Q: What does ωB97M-V/SMD//B3LYP-D4 with 12 explicit outer waters give for [Al(C4H3O6)(H2O)3] in water (octahedral, singlet, ligand bound by 1 alcohol O and 2 carboxyl O, protonated at alcohol O; ligand, in any protonation state: L-tartrate)?
A: The total IAO charge on the outer water molecules is 0.34 e.

Q: What does ωB97M-V/SMD//B3LYP-D4 with 12 explicit outer waters give for the [Al(HO2)2(H2O)4]⁺ cation in water (octahedral, singlet, ligand bound by 2 O, protonated at O ×2; ligand, in any protonation state: peroxide)?
A: The total IAO charge on the outer water molecules is 0.38 e.